HSE06 at r2SCAN's lattice gives N_i–Hf_Al in aluminium nitride (AlN) (charge state -2, Cs symmetry) an average N–Al bond length (3 bonds of the defect N, 72-site supercell, single k-point) of 1.975 Å.